Calculated properties

PBEsol ΔSCF on HSE06 geometries predicts that a Si atom (bonded to 3 O at 1.63 to 1.64 Å and 1 Si at 2.42 Å; 1.4 Å from the defect's centre; 3.9 Å into the amorphous SiO2 from the interface) at an O vacancy (charge 0; 3.1 Å into the amorphous SiO2 from the interface) in a stack of SiO₂/Si(001) interface (remark: atoms' shifts narrowly missed their lab check; one small model of the interface; the frozen core made Si's shifts 12% too large in test molecules; includes this model's interface dipole) has a core-level Si 2p binding-energy shift (relative to the mean line inside the Si without the defect) of 3.15 eV, an initial-state part of the Si 2p shift (relative to the mean line inside the Si without the defect) of 1.37 eV and a final-state (screening) part of the Si 2p shift (relative to the mean line inside the Si without the defect) of 1.78 eV.